DFT results

[r2SCAN-D4//ωB97X-D3(BJ)] the gas-phase dissociative ionization e⁻ + Ta(NtBu)H3 → TaH3⁺ + NtBu + 2 e⁻ (remark: not checked against measurements): E_th (thermochemical, 0 K) = 14.31 eV
[PBE0-D3(BJ)//ωB97X-D3(BJ)] gas-phase ion-pair formation e⁻ + Te(SiMe3)F → TeF⁻ + SiMe3⁺ + e⁻ (remark: not checked against measurements): E_th (thermochemical, 0 K) = 6.96 eV
[ωB97M-V//ωB97X-D3(BJ)] gas-phase dissociative electron attachment e⁻ + OsMe4 → OsMe3⁻ + CH3 (remark: not checked against measurements): E_th (thermochemical, 0 K) = 2.20 eV
[CCSD(T)//ωB97X-D3(BJ)] gas-phase ion-pair formation e⁻ + PdCp → Pd⁺ + Cp⁻ + e⁻ (remark: not checked against measurements; a structure keeps a stray imaginary mode): E_th (thermochemical, 0 K) = 8.40 eV